{"formula": "AlRhO₃", "sg": "P6₃/mmc, no. 194", "xc": "DD-r²SCANH with spin-orbit coupling", "DD-r²SCANH direct–fundamental gap difference Eg,dir − Eg [eV]": 0.11}
{"formula": "Th3P4-type trititanium tetranitride", "xc": "hybrid DFT (HSE06)", "net spin moment [μB per atom]": 0.00}
{"formula": "Ba2Y8Fe13", "sg": "P-3m1", "xc": "r²SCAN, with faces that a learned potential relaxed and DFT didn't", "nanoparticle formation energy ΔEf at a size of 5 nm, using slab models relaxed only with a machine-learned interatomic potential [eV/atom]": 0.244}
{"formula": "Y₄Ir₂N", "sg": "Fd3̄m, no. 227", "xc": "DFT (r2SCAN)", "calculated density [g/cm^3]": 9.06, "energy relative to the most stable decomposition products [meV/atom]": 127, "cohesive energy Ec [eV/atom]": 6.11, "DOS at the Fermi level [per eV per atom]": 0.65}
{"formula": "Sc₂AsS", "sg": "P6₃/mmc, no. 194", "xc": "DFT-PBEsol", "incompressibility [GPa]": 98}
{"formula": "LuCuS₂", "sg": "P3m1, no. 156", "xc": "DFT (r2SCAN)", "donor level depth EC − ED (hydrogenic model) [meV]": 81.5, "orbit radius of a donor electron in the hydrogenic model [angstrom]": 6.4, "ε_static (point-charge screening)": 13.8}
{"formula": "Zn2SnGeP4", "sg": "I-4", "xc": "DFT (r2SCAN)", "shear modulus [GPa]": 49, "E [GPa]": 121}
{"formula": "V₇Ir", "sg": "I4/mmm, no. 139", "case": "(116) face", "xc": "DFT (r2SCAN)", "work function Φ [eV]": 4.42}
{"formula": "V₂OsB₂", "sg": "Pmmn, no. 59", "xc": "DFT (r2SCAN)", "calculated density [g/cm^3]": 10.42, "energy relative to the most stable decomposition products [meV/atom]": 65, "cohesive energy Ec [eV/atom]": 6.60, "DOS at the Fermi level [per eV per atom]": 0.35}
{"formula": "CuRh₂O₃(OH)", "sg": "P2₁/m, no. 11", "xc": "r²SCAN+D4", "calculated density [g/cm^3]": 6.68, "energy relative to the most stable decomposition products [meV/atom]": 31}
{"formula": "Os₂VAl", "sg": "Fm3̄m, no. 225", "case": "(311) face", "xc": "DFT (r2SCAN)", "surface energy σ [J/m²]": 3.58}
{"formula": "Pd3Pb3Bi4", "sg": "I422", "xc": "r²SCAN+rVV10", "incompressibility [GPa]": 75}
{"formula": "ZnAl₂SiN₄", "sg": "Pc, no. 7", "xc": "hybrid DFT (HSE06)", "ΔEf [eV/atom]": -1.18}
{"formula": "Hf₃TaOs₂N", "sg": "Fd3̄m, no. 227", "xc": "DFT (r2SCAN)", "calculated density [g/cm^3]": 16.29, "energy relative to the most stable decomposition products [meV/atom]": -21, "cohesive energy Ec [eV/atom]": 7.89, "DOS at the Fermi level [per eV per atom]": 0.45}
{"formula": "NaAc₃GeS₃", "sg": "Pm3̄m, no. 221", "xc": "DFT (r2SCAN)", "shear modulus [GPa]": 36, "E [GPa]": 88}
{"formula": "TlIn₃O₄(OH)₄", "sg": "P1̄, no. 2", "xc": "HSE06+D3", "ΔEf [eV/atom]": -1.31}